At the r2SCAN+rVV10 level, (Sc, V) co-doped monoclinic HfO2 (P21/c) with 3.12% Sc and 3.12% V on the cation sites (fully relaxed, single Hf30ScVO64 SQS) shows a lattice parameter β of the monoclinic cell of 99.3 degrees and a volume per cation of 34.06 Å3. According to r2SCAN+rVV10, Hf0.25Zr0.75O2:Ti (6.25 cat%) in the monoclinic P21/c phase (fully relaxed, single Zr23Hf7Ti2O64 SQS) has a lattice parameter β of the monoclinic cell of 99.2 degrees and a volume per cation of 34.52 Å3. At the r2SCAN+rVV10 level, HfO2:Sn (6.25 cat%) in the monoclinic P21/c phase (epitaxially strained to the (001) plane of the polar phase at 0% biaxial strain, in its own lowest-energy orientation, single Hf30Sn2O64 SQS) shows a lattice parameter β of the monoclinic cell of 98.5 degrees, a volume per cation of 34.03 Å3 and a σin-plane, mean (+ tensile, − compressive) of -0.3 GPa. According to r2SCAN+rVV10, (Ge, Ti) co-doped monoclinic ZrO2 (P21/c) with 6.25% Ge and 6.25% Ti on the cation sites (fully relaxed, single Zr28Ge2Ti2O64 SQS) has a lattice parameter β of the monoclinic cell of 98.6 degrees and a volume per cation of 34.58 Å3. According to r2SCAN+rVV10, (Sr, Nb) co-doped monoclinic HfO2 (P21/c) with 6.25% Sr and 12.5% Nb on the cation sites (fully relaxed, single Hf26Nb4Sr2O64 SQS) has a lattice parameter β of the monoclinic cell of 99.0 degrees and a volume per cation of 34.54 Å3. According to r2SCAN+rVV10, HfO2 in the monoclinic P21/c phase with cation-site fractions of 3.12% Al and 3.12% Y and a compensating O-site vacancy fraction of 1.56% (fully relaxed, single Hf30AlYO63 SQS) has a lattice parameter β of the monoclinic cell of 99.4 degrees and a volume per cation of 34.21 Å3. At the r2SCAN+rVV10 level, monoclinic (P21/c) HfO2 with K on 6.25% of the cation sites and compensating vacancies on 4.69% of the O sites (stress-free, one quasi-random Hf30K2O61 cell) shows a lattice parameter β of the monoclinic cell of 98.7 degrees and a volume per cation of 34.59 Å3.